DFT results

| Formula | Case | Theory | Remark | Result |
|---|---|---|---|---|
| gas-phase reaction Ga(allyl) → Ga + allyl | - | a collision-limit estimate on CCSD(T)//PBE0-D3(BJ) | not checked against measurements; the program warned about an electronic state | upper limit of log10 k∞ (k∞ in s⁻¹) at 200 °C -8.5; upper limit of log10 k∞ (k∞ in s⁻¹) at 300 °C -4.2; upper limit of log10 k∞ (k∞ in s⁻¹) at 400 °C -1.2 |
| gas-phase reaction Zr(NMe2)3(Me-amd) → Zr(NMe2)3 + Me-amd | Me-amd: N,N'-dimethylacetamidinato | a collision-limit estimate on r2SCAN-D4//PBE0-D3(BJ) | not checked against measurements | upper limit of log10 k∞ (k∞ in s⁻¹) at 200 °C -26.0; upper limit of log10 k∞ (k∞ in s⁻¹) at 300 °C -18.0; upper limit of log10 k∞ (k∞ in s⁻¹) at 400 °C -12.4 |
| the gas-phase reaction MoCl4(OH) → MoCl3(OH) + Cl | - | a collision-limit estimate on PBE0-D3(BJ) | not checked against measurements | upper limit of log10 k∞ (k∞ in s⁻¹) at 200 °C -6.7; upper limit of log10 k∞ (k∞ in s⁻¹) at 300 °C -2.5; upper limit of log10 k∞ (k∞ in s⁻¹) at 400 °C 0.4 |
| the gas-phase reaction SnH3(iPr) → SnH3 + iPr | - | a collision-limit estimate on r2SCAN-D4//PBE0-D3(BJ) | not checked against measurements | upper limit of log10 k∞ (k∞ in s⁻¹) at 200 °C -5.8; upper limit of log10 k∞ (k∞ in s⁻¹) at 300 °C -1.5; upper limit of log10 k∞ (k∞ in s⁻¹) at 400 °C 1.4 |
| gas-phase reaction CoMe(CO)4 → Co(CO)4 + Me | - | a collision-limit estimate on PBE0-D3(BJ) | not checked against measurements | upper limit of log10 k∞ (k∞ in s⁻¹) at 200 °C 1.7; upper limit of log10 k∞ (k∞ in s⁻¹) at 300 °C 4.7; upper limit of log10 k∞ (k∞ in s⁻¹) at 400 °C 6.8 |
| gas-phase reaction SnCl4 → SnCl3 + Cl | - | a collision-limit estimate on CCSD(T)//PBE0-D3(BJ) | not checked against measurements | upper limit of log10 k∞ (k∞ in s⁻¹) at 200 °C -20.5; upper limit of log10 k∞ (k∞ in s⁻¹) at 300 °C -13.9; upper limit of log10 k∞ (k∞ in s⁻¹) at 400 °C -9.2 |
| the gas-phase reaction SeH(NEt2) → SeH + NEt2 | - | a collision-limit estimate on ωB97M(2)//PBE0-D3(BJ) | not checked against measurements | upper limit of log10 k∞ (k∞ in s⁻¹) at 200 °C -4.5; upper limit of log10 k∞ (k∞ in s⁻¹) at 300 °C -0.6; upper limit of log10 k∞ (k∞ in s⁻¹) at 400 °C 2.1 |
| gas-phase reaction In(NMe2)2(OH) → In(NMe2)2 + OH | - | a collision-limit estimate on ωB97M-V//PBE0-D3(BJ) | not checked against measurements | upper limit of log10 k∞ (k∞ in s⁻¹) at 200 °C -22.6; upper limit of log10 k∞ (k∞ in s⁻¹) at 300 °C -15.6; upper limit of log10 k∞ (k∞ in s⁻¹) at 400 °C -10.7 |
| the gas-phase reaction BH(NMe2)2 → B(NMe2)2 + H | - | a collision-limit estimate on ωB97M(2)//PBE0-D3(BJ) | not checked against measurements | upper limit of log10 k∞ (k∞ in s⁻¹) at 200 °C -32.1; upper limit of log10 k∞ (k∞ in s⁻¹) at 300 °C -23.5; upper limit of log10 k∞ (k∞ in s⁻¹) at 400 °C -17.4 |
| gas-phase reaction InMe2(SiCl3) → InMe2 + SiCl3 | - | a collision-limit estimate on r2SCAN-D4//PBE0-D3(BJ) | not checked against measurements | upper limit of log10 k∞ (k∞ in s⁻¹) at 200 °C -9.0; upper limit of log10 k∞ (k∞ in s⁻¹) at 300 °C -4.2; upper limit of log10 k∞ (k∞ in s⁻¹) at 400 °C -0.8 |
| gas-phase reaction [AlMe2(OAc)]2 → 2 AlMe2(OAc) | - | a collision-limit estimate on r2SCAN-D4//PBE0-D3(BJ) | not checked against measurements | upper limit of log10 k∞ (k∞ in s⁻¹) at 200 °C 5.5; upper limit of log10 k∞ (k∞ in s⁻¹) at 300 °C 7.9; upper limit of log10 k∞ (k∞ in s⁻¹) at 400 °C 9.6 |
| the gas-phase reaction GeHF3 → GeHF2 + F | - | a collision-limit estimate on PBE0-D3(BJ) | not checked against measurements | upper limit of log10 k∞ (k∞ in s⁻¹) at 200 °C -39.1; upper limit of log10 k∞ (k∞ in s⁻¹) at 300 °C -29.2; upper limit of log10 k∞ (k∞ in s⁻¹) at 400 °C -22.2 |
| gas-phase reaction BH2(NHMe) → BH2 + NHMe | - | a collision-limit estimate on CCSD(T)//PBE0-D3(BJ) | not checked against measurements | upper limit of log10 k∞ (k∞ in s⁻¹) at 200 °C -43.9; upper limit of log10 k∞ (k∞ in s⁻¹) at 300 °C -32.9; upper limit of log10 k∞ (k∞ in s⁻¹) at 400 °C -25.1 |
| the gas-phase reaction BiH2(CF3) → BiH2 + CF3 | - | a collision-limit estimate on CCSD(T)//PBE0-D3(BJ) | not checked against measurements | upper limit of log10 k∞ (k∞ in s⁻¹) at 200 °C -4.6; upper limit of log10 k∞ (k∞ in s⁻¹) at 300 °C -0.7; upper limit of log10 k∞ (k∞ in s⁻¹) at 400 °C 2.0 |
| gas-phase reaction Zr(iBu)4 → Zr(iBu)3 + iBu | - | a collision-limit estimate on PBE0-D3(BJ) | not checked against measurements | upper limit of log10 k∞ (k∞ in s⁻¹) at 200 °C -11.3; upper limit of log10 k∞ (k∞ in s⁻¹) at 300 °C -5.7; upper limit of log10 k∞ (k∞ in s⁻¹) at 400 °C -1.7 |
| the gas-phase reaction NbCl4(OiPr) → NbCl4 + OiPr | - | a collision-limit estimate on CCSD(T)//PBE0-D3(BJ) | not checked against measurements | upper limit of log10 k∞ (k∞ in s⁻¹) at 200 °C -18.2; upper limit of log10 k∞ (k∞ in s⁻¹) at 300 °C -11.5; upper limit of log10 k∞ (k∞ in s⁻¹) at 400 °C -6.9 |
| the gas-phase reaction AlH2(NEt2) → AlH2 + NEt2 | - | a collision-limit estimate on PBE0-D3(BJ) | not checked against measurements | upper limit of log10 k∞ (k∞ in s⁻¹) at 200 °C -21.9; upper limit of log10 k∞ (k∞ in s⁻¹) at 300 °C -14.8; upper limit of log10 k∞ (k∞ in s⁻¹) at 400 °C -9.8 |
| gas-phase reaction ScCp2(SMe) → ScCp2 + SMe | - | a collision-limit estimate on PBE0-D3(BJ) | not checked against measurements | upper limit of log10 k∞ (k∞ in s⁻¹) at 200 °C -18.0; upper limit of log10 k∞ (k∞ in s⁻¹) at 300 °C -11.6; upper limit of log10 k∞ (k∞ in s⁻¹) at 400 °C -7.0 |
| gas-phase reaction TiCl3(NEt2) → TiCl2(NEt2) + Cl | - | a collision-limit estimate on CCSD(T)//PBE0-D3(BJ) | not checked against measurements | upper limit of log10 k∞ (k∞ in s⁻¹) at 200 °C -28.1; upper limit of log10 k∞ (k∞ in s⁻¹) at 300 °C -20.3; upper limit of log10 k∞ (k∞ in s⁻¹) at 400 °C -14.7 |
| gas-phase reaction [InMe2(NMe2)]2 → 2 InMe2(NMe2) | - | a collision-limit estimate on PBE0-D3(BJ) | not checked against measurements | upper limit of log10 k∞ (k∞ in s⁻¹) at 200 °C -1.2; upper limit of log10 k∞ (k∞ in s⁻¹) at 300 °C 2.5; upper limit of log10 k∞ (k∞ in s⁻¹) at 400 °C 5.0 |
| gas-phase reaction SeBr → Se + Br | - | a collision-limit estimate on CCSD(T)//PBE0-D3(BJ) | not checked against measurements | upper limit of log10 k∞ (k∞ in s⁻¹) at 200 °C -8.9; upper limit of log10 k∞ (k∞ in s⁻¹) at 300 °C -4.8; upper limit of log10 k∞ (k∞ in s⁻¹) at 400 °C -1.9 |
| gas-phase reaction MoMeCl5 → MoCl5 + Me | - | a collision-limit estimate on CCSD(T)//PBE0-D3(BJ) | not checked against measurements | upper limit of log10 k∞ (k∞ in s⁻¹) at 200 °C 11.6; upper limit of log10 k∞ (k∞ in s⁻¹) at 300 °C 12.8 |
| the gas-phase reaction GaMe2(SMe) → GaMe2 + SMe | - | a collision-limit estimate on CCSD(T)//PBE0-D3(BJ) | not checked against measurements | upper limit of log10 k∞ (k∞ in s⁻¹) at 200 °C -20.5; upper limit of log10 k∞ (k∞ in s⁻¹) at 300 °C -13.7; upper limit of log10 k∞ (k∞ in s⁻¹) at 400 °C -8.9 |
| the gas-phase reaction ZrCl2(NH2)2 → ZrCl2(NH2) + NH2 | - | a collision-limit estimate on PBE0-D3(BJ) | not checked against measurements | upper limit of log10 k∞ (k∞ in s⁻¹) at 200 °C -26.6; upper limit of log10 k∞ (k∞ in s⁻¹) at 300 °C -18.9; upper limit of log10 k∞ (k∞ in s⁻¹) at 400 °C -13.5 |